Calculated properties

Formula; Space group; Case; Method; Maximum spin magnetic moment on a single atom [Bohr magnetons]
(100) As₂BaNiTi surface; I4̄m2; film thickness 10.0 Å; PBEsol; 0.488
calcium ruthenium trioxide (CaRuO₃); R3̄c; (112̄0) surface plane, film thickness 8.2 Å; HSE06; 1.230